HISS + transition-state theory with a kT/h prefactor gives an O dangling bond (backed by one Si) near the interface of SiO2 on Si(001) (3.8 Å into the amorphous SiO2 from interface 1, total charge 0, reaction: O-H + H′2 → O-H′ + HH′) (remark: one path at one site in one model; the same calculation in HSE06 missed its lab check) a log10 of the zero-point-corrected reverse rate per second (at 125 °C) of -25.7 and a log10 of the zero-point-corrected reverse rate per second (at 400 °C) of -9.7.
r²SCAN + T-matrix and Boltzmann transport predicts that In on the Sn site (In(Sn)) in tetragonal rutile SnO2 (charge -1, no free-carrier scattering, averaged over directions) (remark: this method missed its lab check on dopants that give free carriers; the defect's scattering is probably a little low) has a lattice thermal conductivity at 300 K (1e17 defects/cm³) of 47.1 W/(m K), a lattice thermal conductivity at 300 K (1e18 defects/cm³) of 47.1 W/(m K), a lattice thermal conductivity at 300 K (1e19 defects/cm³) of 46.8 W/(m K), a lattice thermal conductivity at 300 K (1e20 defects/cm³) of 44.1 W/(m K) and a lattice thermal conductivity at 300 K (1e21 defects/cm³) of 32.0 W/(m K).
rev-vdW-DF2 gives a parallel bilayer of WS2 on MoS2 sliding from AbA BcB to AbA CaC stacking (sites lettered from the bottom, anions in capitals, strained to a common lattice) (remark: not checked against measurements; sensitive to the choice of valence shells) an interlayer binding energy (in AbA CaC stacking) of 22.41 meV/Å², a sliding barrier (out of AbA CaC stacking) of 16.26 meV per unit cell, a sliding barrier per area (out of AbA CaC stacking) of 1.873 meV/Å², a sliding barrier (out of AbA BcB stacking) of 15.27 meV per unit cell and a peak interlayer shear stress (out of AbA CaC stacking) of 515 MPa.
HSE06 gives a vacancy–vacancy defect pair (Va(C)–Va(C)) in 4H-SiC (4H polytype, charge -1, spin 1/2, on the quasi-cubic site of C and the quasi-cubic site of C, about C1 symmetry, nucleus: Si with 2 C at 2.14 to 2.16 Å and 3 Si at 2.33 to 2.45 Å, 3.91 Å from the atom with the most spin) (remark: the isotropic part lacks core polarization) an isotropic ²⁹Si hyperfine coupling a of -68.1 MHz and an axial ²⁹Si hyperfine coupling b (A∥ = a + 2b) of -1.14 MHz.
HSE06-D3(BJ) on r²SCAN+rVV10 geometries gives a vertical heterostructure of one SnS2 monolayer on one polar α-In2Se3-type Ga2S3 monolayer (1×1 on 1×1 cells, the polar layer strained to fit, as the polar layer's dipole switches from away from SnS2 to toward it) (remark: not checked against measurements) a change in energy of 0.76 meV/Å² and a change in the electrostatic potential step (vacuum above minus below) of 3.184 V.
r²SCAN ΔSCF on r²SCAN+rVV10 geometries predicts that a surface O atom (bonded to H and 2 Hf; 0.3 Å below the adsorbate-free surface's top heavy atom) beside the adsorbed product of the step O-H* + SiMe3(NMe2) → O-SiMe3* + HNMe2 on hydroxylated m-HfO2(-111) slab with 2.3 singly coordinated and 2.3 bridge-bonded OH groups per nm² of surface (coverage 0.76 per nm²) (remark: its lab check passed, but had no case like this; the product may have lower forms) has a core-level O 1s binding energy (from the vacuum level of the adsorbate-free surface, calibrated to one measured line) of 536.28 eV, a core-level O 1s binding-energy shift (relative to the substrate's own line) of 1.08 eV, an initial-state part of the O 1s shift (relative to the substrate's own line) of 0.15 eV and a final-state (screening) part of the O 1s shift (relative to the substrate's own line) of 0.93 eV.
DD-PBE0 predicts that F occupying the oxygen site in amorphous 2:1:2 In-Ga-Zn oxide (at an O site originally bonded to Ga at 1.82 Å, Ga at 1.85 Å, Zn at 1.98 Å, Fermi level at the conduction band minimum, against ½F2 and ½O2) (remark: a learned potential made the glass; not checked against measurements; one site in one model; includes a lasting rearrangement of the glass) has a formation energy (charge -1) of 0.60 eV.
optB88-vdW//r²SCAN+rVV10 gives the reaction HfCp(NMe2)3 → Hf(NMe2)3* + C5H5* (HfCp(NMe2)3 = (cyclopentadienyl)tris(dimethylamido)hafnium) on pristine W(110) (1.13 nm² cell) (remark: r2SCAN+rVV10 missed its lab check on barriers; a higher saddle may lie on the way; crowded by its periodic images; the adsorbed molecule has a nearly broken bond; the saddle may be that of another motion) an activation barrier (from the adsorbed state) of 1.08 eV.
ωB97M-V//r²SCAN+rVV10 predicts that the etch step (*O)SiF3 + H2O(g) → *OH + SiF3(OH)(g) (H2O breaking the last Si-O back bond; once the site has reacted with 2 HF) on amorphous SiO2 surface bearing 4.1 OH per square nanometre (at a site where one Si atom starts bonded to F at 1.56, F at 1.57, F at 1.57, O at 1.60 Å, 1.45 nm² cell) (remark: r2SCAN+rVV10 missed its lab check on barriers; one patch of a glass that a learned potential made; one site of one small amorphous model; the surface is metastable, as it has a lower form) has an activation barrier (from the adsorbed state) of 1.24 eV, a transition-state energy (relative to the separated reactants) of 0.75 eV and a reverse barrier (from the adsorbed products) of 1.09 eV.
transition-state theory on r²SCAN+rVV10 predicts that the reaction O-H* + Ru(EtCp)2 → O-Ru(EtCp)* + EtCpH (Ru(EtCp)2 = bis(ethylcyclopentadienyl)ruthenium) at a full inhibitor layer of butanethiol (bound by BuSH + OH* → C4H9S* + H2O; 3.1 per nm²) on a-Ta2O5 slab with 4.7 surface OH per nm² (1.27 nm² cell, gas at 10 Pa) (remark: not checked against measurements; from a constrained structure, not a true saddle; one patch of a glass that a learned potential made; the separated products may be too high; the slab has a lower form; with estimated vibrations) has a log10 of the net rate per site in s⁻¹, ignoring competing reactions (150 °C) of -11.1, a log10 of the net rate per site in s⁻¹, ignoring competing reactions (250 °C) of -9.4 and a log10 of the net rate per site in s⁻¹, ignoring competing reactions (350 °C) of -8.2.
r²SCAN ΔSCF on r²SCAN+rVV10 geometries gives a surface Ru atom (bonded to 9 Ru, and to Cl of the adsorbate; 1.2 Å below the adsorbate-free surface's top heavy atom; one of 2 alike) beside intact adsorbed TaCl5 on Ru(0001), with a quarter layer of O in hcp hollows (2×2) (coverage 0.99 per nm²) (remark: its lab check passed, but had no case like this) a core-level Ru 3d5/2 binding energy (from the Fermi level, calibrated to one measured line) of 279.63 eV, a core-level Ru 3d5/2 binding-energy shift (relative to the substrate's own line) of -0.36 eV, an initial-state part of the Ru 3d5/2 shift (relative to the substrate's own line) of -0.32 eV and a final-state (screening) part of the Ru 3d5/2 shift (relative to the substrate's own line) of -0.04 eV.
ωB97M-V/SMD//B3LYP-D4 with no outer waters predicts that the aqueous conversion of [ZnF2(OH)(H2O)]⁻ (tetrahedral, singlet) to [ZnF2(OH)]⁻ (trigonal planar, singlet) (balanced by liquid water) (remark: not checked against measurements) has a standard Gibbs energy change at 25 °C of 16.6 kJ/mol.
PW6B95-D3(BJ)//ωB97X-D3(BJ) gives the formation of MoHI(CO)5 from Mo(CO)5 and HI by gas-phase oxidative addition (remark: the same calculation in ωB97M-V missed its lab check on transition metals' reaction enthalpies) a reaction enthalpy at 298 K of -94.4 kJ/mol.
r²SCAN with HSE06 band edges + a polaron self-interaction correction predicts that a Na interstitial defect (Na(i)) in ordered Hf0.5Zr0.5O2 (P-1) (an ordered alloy, in the growth that favours it most, with chemical potentials relative to the elements of -0.13 eV for Na) (remark: a lower state may be missing; not checked against measurements) has a formation energy with Fermi level at valence band top (charge 0) of 3.19 eV.
a collision-limit estimate on ωB97M-V//PBE0-D3(BJ) gives the gas-phase reaction SnMe3(iPr) → SnMe3 + iPr (remark: not checked against measurements) a log10 of an upper bound on the high-pressure rate constant in s⁻¹ (200 °C) of -9.0, a log10 of an upper bound on the high-pressure rate constant in s⁻¹ (300 °C) of -4.0 and a log10 of an upper bound on the high-pressure rate constant in s⁻¹ (400 °C) of -0.5.
harmonic transition-state theory on RPBE//rev-vdW-DF2 predicts that the reaction Ti(N(CH3)2)4* → Ti(N(CH3)2)3* + N(CH3)2* on Si-terminated C54-TiSi2(111) precovered with 17.6 Ti per nm² (1.82 nm² cell) (remark: the program warned about an electronic state; the barrier may be too high, as the path starts above the reactants' lowest state; may be too fast, as any rise to the separated fragments isn't counted) has a log10 of the forward rate constant in s⁻¹ (200 °C) of 4.5, a log10 of the forward rate constant in s⁻¹ (300 °C) of 5.8 and a log10 of the forward rate constant in s⁻¹ (400 °C) of 6.6.
r2SCAN gives polar orthorhombic (Pca21) Hf0.5Zr0.5O2 with Y on 6.25% of the cation sites and compensating vacancies on 1.56% of the O sites (clamped to the polar phase's (111) plane at -2% biaxial strain, in its own lowest orientation, one quasi-random Hf15Zr15Y2O63 cell) (remark: not checked against measurements) an energy relative to the polar Pca21 film of -0.6 meV per formula unit.
RPBE//r²SCAN+rVV10 gives the removal of one surface atom as PdCl2(g) on initially bare Pd(110), after adsorbing 2.3 Cl per nm² (0.86 nm² cell) (remark: not checked against measurements; an upper bound; its electronic state is in doubt; r2SCAN+rVV10's magnetism here may be an artefact) a removal energy (at the easiest site found, with any ligands taken from the surface) of 3.48 eV.
r2SCAN gives an O atom (bonded to 2 Ga and 1 Zn; 3.28 Å from the defect) at an O vacancy holding one H (charge +1; as H on metal; the missing O was bonded to 2 In and 1 Ga; nearest metals In at 2.0 Å, In at 2.4 Å, Ga at 2.4 Å, Ga at 3.2 Å and Zn at 3.5 Å) in amorphous InGaZnO_x (In/Ga/Zn molar ratio 3/1/2) (remark: not checked against measurements; a learned potential made the glass; without the cell's charged background, about 0.2 eV higher per unit of positive charge; with the core hole its sign may differ) an initial-state O 1s binding-energy shift (relative to its element's mean in the defect-free film) of 0.35 eV and an initial-state O 1s binding-energy shift (relative to the same atom without the defect) of 0.24 eV.
CCSD(T)//ωB97X-D3(BJ) gives the gas-phase DI channel e⁻ + SO2Br2 → 2e⁻ + SOBr2⁺ + O (remark: not checked against measurements) a thermochemical threshold energy at 0 K of 14.22 eV.
HSE06 predicts that V_O near the a-Al2O3/a-In3GaZn2O8 interface (3.2 Å into the amorphous Al2O3 from interface 2, at a site bonded to 3 Al) (remark: one site in one model; one charge is only metastable; this method missed its lab check; includes rebonding) has a vertical level above valence band of amorphous In3GaZn2O8 (charge 0 to +1) of 1.08 eV, a relaxation energy after the vertical transition (charge 0 to +1) of 1.70 eV and a mass-weighted displacement ΔQ between the charge states (+1/0) of 9.5 amu^½ Å.
transition-state theory on optB88-vdW//r²SCAN+rVV10 predicts that tetrakis(dimethylamido)hafnium adsorbed on a full inhibitor layer of pyridine (bound by pyridine → C5H4N* + ½ H2; 4.5 per nm²) on bare (100) face of TiN (1.78 nm² cell, gas at 10 Pa) (remark: not checked against measurements; with estimated vibrations) has a log10 of the equilibrium fractional coverage by the intact molecule, ignoring reactions (250 °C) of -7.9.
transition-state theory on r²SCAN+rVV10 gives RuO4 adsorbed on a full inhibitor layer of benzotriazole (bound by benzotriazole + NH2* → C6H4N3* + NH3; 3.4 per nm²) on amorphous Si3N4 film surface with NH2 and NH site densities of 4.3 and 4.3 nm⁻², respectively (1.16 nm² cell, gas at 10 Pa) (remark: not checked against measurements; one patch of a glass that a learned potential made; the slab has a lower form; with estimated vibrations) a log10 of the equilibrium fractional coverage by the intact molecule, ignoring reactions (250 °C) of -5.2.
ωB97X-D3(BJ) gives gaseous Si(SiMe3)F3 (name: trifluoro(trimethylsilyl)silane) a Hirshfeld charge on the central Si atom of 0.46 e, a Hirshfeld charge on the trimethylsilyl ligand of 0.13 e and a Hirshfeld charge on each F atom of -0.20 e.